Computed values

formula & case & functional & remark & result \\
\hline
a-Si$_{3}$N$_{4}$ with 4.3 NH$_{2}$/nm² and 4.3 NH/nm² & reaction C5H9O2* + H* → tBuCOOH at a full inhibitor layer of pivalic acid (bound by tBuCOOH + NH2* → C5H9O2* + NH3; 3.4 per nm²), 1.16 nm² supercell & rev-vdW-DF2//r2SCAN+rVV10 & r2SCAN+rVV10 missed its lab check on layers' densities and losses; a higher saddle may lie on the way; its edge-sharing tetrahedra may be unusually reactive; one patch of a glass that a learned potential made; the slab has a lower form & ΔE‡ 2.92 eV \\
Si(100)(2×1)-H, one H atop each dimer atom & etch step (*Si)2(*SiH)SiH + H2O(g) + H2O(g) → (*Si)2SiH(OH) + *SiH2 + H2O(g) (H2O breaking the Si-Si dimer bond, with a second H2O as the proton's relay), 1.18 nm² surface cell & rev-vdW-DF2//r2SCAN+rVV10 & r2SCAN+rVV10 missed its lab check on barriers & E$_{a}$ from the adsorbed state 1.10 eV; energy of the TS referenced to the separated reactants 0.60 eV; transition-state energy relative to the adsorbed products 1.58 eV \\
low-cristobalite SiO$_{2}$(101) carrying 4.9 single silanol (≡Si–OH) sites per nm² & etch step (*O)SiF3 + HBr(g) → *OH + SiBrF3(g) (HBr breaking the last Si-O back bond; once the site has reacted with 2 HF), 1.63 nm² surface cell & HSE06-D3(BJ)//r2SCAN+rVV10 with a ωB97M-V cluster correction & r2SCAN+rVV10 missed its lab check on barriers; a higher saddle may lie on the way; the saddle covers only a later part of the step & barrier height above the first point on the reaction path 1.28 eV; ΔE‡ measured from the separated reactants 1.03 eV; overall activation barrier including desorption (largest uphill energy difference from any state to a later one) 1.28 eV \\
Si$_{0.5}$Ge$_{0.5}$ (001) 2x1, clean, fully strained to Si, in-plane strain −2.0% & reaction SiH3CH3(g) → SiH2CH3* + H* (dissociative adsorption) at the two atoms of one dimer (bare Ge and bare Ge), 2.36 nm² surface cell & RPBE//r2SCAN+rVV10 & r2SCAN+rVV10 missed its lab check on barriers; one random arrangement of the alloy & E$_{a}$ from the adsorbed state 0.60 eV; apparent barrier referenced to separated reactants 0.77 eV; reverse reaction barrier 1.54 eV; overall reaction barrier, maximum energy rise from any state to a subsequent state 0.77 eV \\